DFT results

PBEsol on r2SCAN+rVV10 geometries predicts that a free-standing (111) slab of polar orthorhombic (Pca21) Hf₀.₅Zr₀.₅O₂ with 5 cation layers (c as the polar axis, Hf and Zr alternating plane by plane, each face of the 45 Å² slab cell carrying 2 × (NH instead of O)) (remark: not checked against measurements; sensitive to the arrangement of H) has a vacuum level at the polarization's positive face minus that at its negative face of -1.22 eV.
LDA on r2SCAN+rVV10 geometries predicts that an unsupported (0001) nanosheet of 6 cation layers taken from the wurtzite polymorph of ZnO (P6_3mc) (pristine surface) (remark: not checked against measurements; the relaxation didn't fully converge; unsure, as the film's gap is nearly or fully closed in r2SCAN+rVV10; it may have no barrier to the lower form; only metastable) has a vacuum level at the polarization's positive face minus that at its negative face of -3.82 eV.